Computed values

- a-Al2O3 with 7.2 F/nm², reaction Al* + 3 F* + 2 Ga(NMe2)3(g) → Al vacancy + AlF(NMe2)2(g) + 2 GaF(NMe2)2(g) at a top Al atom (originally bonded to 2 O and 2 F), 1.11 nm² cell: RPBE//r²SCAN+rVV10 (remark: r2SCAN+rVV10 missed its lab check on which materials etch; one patch of a glass that a learned potential made; the surface is metastable, as it has a lower form) overall reaction energy per removed atom 2.03 eV
- α-AlF3(11-20), reaction Al* + 3 F* + NH3(g) → Al vacancy + AlF3(NH3)(g) at a top Al atom (originally bonded to 5 F), 1.39 nm² cell: RPBE//r²SCAN+rVV10 (remark: not checked against measurements) overall reaction energy per removed atom 0.74 eV